Computed values

| Formula | Space group | System | Theory | Remark | Result | lab value |
|---|---|---|---|---|---|---|
| NbW$_2$Mo$_2$S$_{10}$ | - | neutral S monovacancy (next to 2 Mo and 1 W) in a sheet, supercell size: 30 atoms | r²SCAN | doubtful | work function 5.84 eV | - |
| Hf$_3$Ti$_3$C$_2$N$_4$ | P3m1 | Zr atom occupying a Hf lattice site (site 3 of 3), substituted fraction x = 1/12 | HSE | - | substitution energy 0.07 eV | - |
| Zn$_3$Se$_2$Te | P31m | - | BEEF-vdW | doubtful: it includes the strain energy of another functional's geometry | formation energy -0.60 eV/atom | - |
| BSiPN$_4$ | R3 | neutral P monovacancy, supercell size: 49 atoms | r²SCAN | - | mean outward shift of the defect site's first shell of neighbours -0.502 Å; largest shift of a host atom 1.753 Å | - |
| alpha-quartz GeO$_2$ | - | - | AM05+SOC | - | theoretical widest gap near the Fermi level 3.620 eV; theoretical gap between filled and empty levels 3.620 eV | band gap = 6.6 eV (hexagonal, quartz type) |
| MgZrPd | P31m | neutral Mg monovacancy, vs. pure elements, 27 atoms/cell | HSE | doubtful: it includes the strain energy of another functional's geometry | formation energy 0.15 eV | - |
| Y$_2$TiPt$_3$Al$_4$ | P-4m2 | - | r2SCAN+SOC | - | density of states within about 0.4 eV of the Fermi level 0.629 states/eV per atom | - |
| CaAu$_6$Si$_2$ | P4/mmm | neutral Si-on-Au antisite (8-fold site), vs. pure elements, 36 atoms/cell | optB88-vdW | doubtful: it includes the strain energy of another functional's geometry | formation energy 0.79 eV | - |